Computed values

With HSE06, we obtain for O vacancy in the vicinity of the a-SiO2/a-La2O3 interface (within non-crystalline La2O3, 0.5 Å from interface no. 1) (remark: one site in one model; a metastable level; a nearby site is lower; a lower state of another sort isn't counted; includes a wider rearrangement of the stack; a lower structure may be missing; this method missed its lab check) a thermodynamic transition level ε(+2/+1) relative to the valence band maximum of amorphous La2O3 of 3.37 eV.
With HSE06, we obtain for O vacancy in the vicinity of the a-HfO2/a-La2O3 interface (a-HfO2 side, 1.2 Å from interface 2, local coordination 3 Hf + 1 La) (remark: one site in one model; a metastable level; the glass itself may hold the carrier; a lower structure may be missing; this method missed its lab check) a thermodynamic transition level ε(+2/+1) relative to the valence band maximum of amorphous La2O3 of 4.11 eV, a trap depth below the conduction band of amorphous La2O3, +2/+1 transition of 0.62 eV, a thermodynamic transition level ε(+2/+1) relative to the valence band maximum of amorphous HfO2 of 4.85 eV and a trap depth below the conduction band of amorphous HfO2, +2/+1 transition of 0.71 eV.